Simulation summary

When rhombohedral BaCuGe2 (R-3m, rhombohedral) is calculated with r2SCAN meta-GGA, the E_f is -0.37 eV/atom. When trigonal In3NPSb (P3m1, trigonal) is calculated with HSE06 hybrid DFT (remark: doubtful: it includes the strain energy of another functional's geometry), the E_f is 0.13 eV/atom.